Simulation summary

| compound | space group | functional | result | measured |
|---|---|---|---|---|
| CrNi<sub>2</sub>Pt<sub>8</sub> | C2/m | r2SCAN | Fermi-level DOS projected onto Cr 3d orbitals (per eV per Cr atom) 1.00; Fermi-level DOS projected onto Ni 3d orbitals (per eV per Ni atom) 0.85; Fermi-level DOS projected onto Pt 5d orbitals (per eV per Pt atom) 0.78 | - |
| K<sub>2</sub>B<sub>4</sub>O<sub>7</sub> | P-1 | r2SCAN | ΔE<sub>f</sub> -2.6 eV per atom | K2B4O7 (phase not stated): formation enthalpy = -796.9 kcal/mol, or -2.658 eV/atom (polycrystal, 298 K, solution calorimetry) |
| CaPt<sub>2</sub>Ga<sub>5</sub> | Immm | r2SCAN | elastic stiffness constant C<sub>44</sub> 41.9 GPa; elastic stiffness constant C<sub>55</sub> 36.2 GPa; elastic stiffness constant C<sub>66</sub> 41.7 GPa | - |
| Sc<sub>2</sub>Fe<sub>3</sub>Ga<sub>4</sub> | Fmmm | r2SCAN | average net Bader charge per Sc atom 1.49 e; average net Bader charge per Fe atom -0.41 e; average net Bader charge per Ga atom -0.44 e | - |
| Zn7V3O12(SO4)(OH)3 | P63mc | r2SCAN | electron effective mass m<sub>n</sub>* (density of states) 7.1 m0; 300 K effective density of conduction-band states N<sub>C</sub> 4.8e+20 cm⁻³; energy offset of the second conduction band from the first 0.23 eV; m<sub>h</sub> 1.7 m0; m<sub>dh</sub>* 1.7 m0; effective density of states in the valence band at 300 K 5.6e+19 cm⁻³ | - |
| Ca<sub>5</sub>Cu<sub>2</sub>Ir<sub>2</sub>O<sub>12</sub> | P1 | r²SCAN shifted to the HSE06 gap | n(589 nm) at 38° from the b axis 2.44; n (λ = 589 nm, E at 34° to a) 3.01; refractive index at 589 nm at 52° to the c axis 3.25 | - |
| Al<sub>2</sub>UO<sub>6</sub> | C2/m | r2SCAN | number of electrons in occupied 2p states per O atom 4.8; normalized first moment of the occupied O 2p projected density of states about the VBM -2.44 eV | - |
| V<sub>5</sub>MoGe<sub>2</sub> | P-4m2 | r2SCAN | absolute value of eQV_zz/h at the germanium nucleus 3.93 MHz; highest Ge NQR frequency 0.639 MHz | - |
| Cs<sub>2</sub>GeI<sub>2</sub>Br<sub>2</sub> | I4/mmm | r²SCAN+rVV10 | electron band mass 0.27 m0 | - |
| C<sub>18</sub>H<sub>19</sub>N | C2 | r²SCAN+rVV10 | average Bader volume of C 9.9 Å^3; average Bader volume of H 6.7 Å^3; average Bader volume of N 15.5 Å^3 | - |
| Rb<sub>2</sub>AgScI<sub>6</sub> | Fm-3m | r²SCAN + spin-orbit coupling | energy separation of the spin-split valence bands 0.00 meV; spin-splitting parameter α of the valence band 0.00 eV Å; conduction-band spin splitting Δ<sub>c</sub> 0.00 meV; spin-splitting coefficient α<sub>CB</sub> 0.00 eV Å | - |
| Cs<sub>4</sub>AsF | C2/c | r²SCAN+rVV10 | effective hole mass along a direction 17° from the a axis 2.4 m0; hole eff. mass (17° from ab-plane normal) 2.7 m0; hole eff. mass (b direction) 9.2 m0 | - |
| Ag2ZnO4 | I41/a | r2SCAN | electric field gradient V<sub>zz</sub> at Ag 4.67 ×10²¹ V/m²; Ag quadrupolar asymmetry parameter η<sub>Q</sub> 0.31; electric field gradient V<sub>zz</sub> at Zn 9.73 ×10²¹ V/m²; Zn quadrupolar asymmetry parameter η<sub>Q</sub> 0.00; absolute value of eQV_zz/h at the zinc nucleus 28.7 MHz; highest Zn NQR frequency 8.61 MHz | - |
| Y<sub>2</sub>Au<sub>3</sub>Zn<sub>9</sub> | Cmcm | r2SCAN | electronic density of states at the Fermi level N(E<sub>F</sub>) 0.43 per eV per atom | - |
| Ba<sub>2</sub>Zn<sub>7</sub>Ga | P-4m2 | r2SCAN | CIELAB lightness L* 85; redness (a*) -3; CIE b* 9; CIELAB chroma C* 9 | - |
| IrAgZn<sub>2</sub> | P4/mmm | r2SCAN | ρλ along the worst axis 19.4 ×10⁻¹⁶ Ω m² | - |
| Ba<sub>2</sub>CoN<sub>2</sub> | I4/mmm | r2SCAN | B<sub>0</sub> 62 GPa | - |
| NiRhSi | Pnma | r2SCAN | unscreened Drude ħω_p 2.71 eV; minimum unscreened plasma energy over polarizations 2.38 eV; ħω of the lowest plasmon 19.97 eV; solar absorptance α<sub>s</sub> (opaque) 48 %; luminous transmittance of a 10 nm thick film 26 %; width of the energy range where the principal components of Re ε differ in sign 0.00 eV | - |
| Rb<sub>3</sub>AsSe<sub>16</sub> | Fd-3 | HSE06 | calculated E<sub>g</sub>^dir 1.81 eV; calculated SOC-corrected band gap 1.76 eV | - |
| La3FeSn | Pm-3m | r2SCAN | absorption cross section per unit volume of a small sphere in water from 400 to 700 nm 12 μm²/μm³; absorption cross section per unit volume of a small sphere in water from 700 to 1350 nm 5.3 μm²/μm³ | - |
| Ca3MgNi | C2/m | r2SCAN | ΔE<sub>f</sub> 0.0 eV per atom | - |
| UCo2Ge2 | C2/m | r2SCAN | electronic density of states at the Fermi level N(E<sub>F</sub>) 0.71 per eV per atom | - |
| Ti3TaRh4 | Pmma | r2SCAN | interband part of Im ε(ω) at a photon energy of 3 eV 19; interband part of Im ε(ω) at a photon energy of 5 eV 13 | - |
| TlPuH<sub>2</sub>Br<sub>8</sub> | P-1 | r²SCAN+rVV10 | shear modulus 4.1 GPa; tensile modulus 11.1 GPa; ν 0.33; D<sub>calc</sub> 4.83 g/cm^3; bulk modulus 10.6 GPa; elastic anisotropy (universal index) 3.0 | - |
| CsCuInP<sub>6</sub>O<sub>18</sub> | P-1 | r²SCAN shifted to the HSE06 gap | threshold energy for direct absorption of 1 per micrometer 5.46 eV; calculated absorption onset relative to the band gap 0.96 eV; threshold energy for direct absorption of 10 per micrometer 9.82 eV; α<sub>direct</sub> at λ = 589 nm 0.00 per μm; ideal PCE at 0.5 μm absorber thickness (direct transitions only) 0.0 % | - |
| Fe<sub>2</sub>Ni<sub>3</sub>Zn | P4/mmm | r2SCAN | ΔE<sub>f</sub> -0.1 eV per atom | - |
| Ca<sub>2</sub>CuBe<sub>2</sub>P<sub>3</sub> | P6<sub>3</sub>/mmc | r2SCAN | interband part of Im ε(ω) at a photon energy of 3 eV 12; interband part of Im ε(ω) at a photon energy of 5 eV 11 | - |
| BeSb<sub>2</sub> | C2/c | r²SCAN+rVV10 | elastic stiffness constant C<sub>11</sub> 95.9 GPa; elastic stiffness constant C<sub>12</sub> 36.9 GPa; elastic stiffness constant C<sub>13</sub> 39.7 GPa; elastic stiffness constant C<sub>22</sub> 95.8 GPa; elastic stiffness constant C<sub>23</sub> 39.7 GPa; elastic stiffness constant C<sub>33</sub> 91.5 GPa | - |
| RbNaLiP | R3m | r²SCAN + spin-orbit coupling | band gap E<sub>g</sub> including spin-orbit coupling (r2SCAN) 0.37 eV | - |
| Bi<sub>6</sub>HfO<sub>8</sub>(PO<sub>4</sub>)<sub>2</sub> | C2 | r²SCAN + spin-orbit coupling | energy separation of the spin-split valence bands 0.00 meV; conduction-band spin splitting Δ<sub>c</sub> 28 meV; spin-splitting coefficient α<sub>CB</sub> 0.38 eV Å | - |
| Zr3TiN | C2/m | r2SCAN | electric field gradient V<sub>zz</sub> at Ti 3.61 ×10²¹ V/m²; Ti quadrupolar asymmetry parameter η<sub>Q</sub> 0.67; absolute value of eQV_zz/h at the titanium nucleus 21.6 MHz; highest Ti NQR frequency 4.40 MHz; electric field gradient V<sub>zz</sub> at N -0.50 ×10²¹ V/m²; N quadrupolar asymmetry parameter η<sub>Q</sub> 0.87 | - |
| SrAg2Au | Cmcm | r2SCAN | shear modulus 21.9 GPa; tensile modulus 58.8 GPa; ν 0.35; D<sub>calc</sub> 9.02 g/cm^3; bulk modulus 63.5 GPa; elastic anisotropy (universal index) 0.57 | - |